{"compound": "La(CO3)F (lanthanum fluorocarbonate)", "space_group": "P-62m", "method": "r2SCAN", "remark": "signs depend on the cell's orientation", "lattice-mediated part of the Pockels coefficient r11 [pm/V]": -2.20}
{"compound": "CdMg2SeS2", "space_group": "Cmc2_1", "method": "r²SCAN and r²SCAN+rVV10", "remark": "signs depend on the cell's orientation", "lattice-mediated part of the Pockels coefficient r42 [pm/V]": 0.11, "lattice-mediated part of the Pockels coefficient r23 [pm/V]": 0.03, "lattice-mediated part of the Pockels coefficient r33 [pm/V]": 0.38, "lattice-mediated part of the Pockels coefficient r51 [pm/V]": -0.05, "lattice-mediated part of the Pockels coefficient r13 [pm/V]": -0.10}
{"compound": "CsIO3 (cesium iodate)", "space_group": "Pmn2_1", "method": "r2SCAN", "remark": "signs depend on the cell's orientation", "lattice-mediated part of the Pockels coefficient r33 [pm/V]": -1.28, "lattice-mediated part of the Pockels coefficient r51 [pm/V]": -0.69, "lattice-mediated part of the Pockels coefficient r13 [pm/V]": -0.68, "lattice-mediated part of the Pockels coefficient r42 [pm/V]": -0.34, "lattice-mediated part of the Pockels coefficient r23 [pm/V]": -0.09}
{"compound": "InZnF4", "space_group": "P1", "method": "r2SCAN", "remark": "signs depend on the cell's orientation", "lattice-mediated part of the Pockels coefficient r61 [pm/V]": -2.14, "lattice-mediated part of the Pockels coefficient r21 [pm/V]": -1.69, "lattice-mediated part of the Pockels coefficient r13 [pm/V]": -1.56, "lattice-mediated part of the Pockels coefficient r11 [pm/V]": -0.91, "lattice-mediated part of the Pockels coefficient r41 [pm/V]": 0.77, "lattice-mediated part of the Pockels coefficient r33 [pm/V]": 0.76}
{"compound": "La2SeSF2", "space_group": "P4mm", "method": "r2SCAN", "remark": "signs depend on the cell's orientation", "lattice-mediated part of the Pockels coefficient r13 [pm/V]": -0.64, "lattice-mediated part of the Pockels coefficient r33 [pm/V]": 0.67, "lattice-mediated part of the Pockels coefficient r51 [pm/V]": -0.03}
{"compound": "alpha-silicon nitride", "space_group": "P31c", "method": "r2SCAN", "remark": "signs depend on the cell's orientation", "lattice-mediated part of the Pockels coefficient r51 [pm/V]": 0.00, "lattice-mediated part of the Pockels coefficient r13 [pm/V]": -0.03, "lattice-mediated part of the Pockels coefficient r33 [pm/V]": 0.17, "lattice-mediated part of the Pockels coefficient r11 [pm/V]": 0.06}
{"compound": "AsTeS2", "space_group": "P1", "method": "r²SCAN and r²SCAN+rVV10", "remark": "signs depend on the cell's orientation", "lattice-mediated part of the Pockels coefficient r22 [pm/V]": 7.44, "lattice-mediated part of the Pockels coefficient r33 [pm/V]": 1.42, "lattice-mediated part of the Pockels coefficient r62 [pm/V]": 1.62, "lattice-mediated part of the Pockels coefficient r42 [pm/V]": 0.04, "lattice-mediated part of the Pockels coefficient r23 [pm/V]": 0.37, "lattice-mediated part of the Pockels coefficient r12 [pm/V]": 0.49}
{"compound": "PdLaSbO6", "space_group": "P312", "method": "r2SCAN", "remark": "signs depend on the cell's orientation", "lattice-mediated part of the Pockels coefficient r22 [pm/V]": -0.08, "lattice-mediated part of the Pockels coefficient r41 [pm/V]": -0.63}